RuCo2 (P-3m1), (0001) surface, 12.5 Å film
functional: DFT-LDA
net spin moment: 0.94 μ_B/atom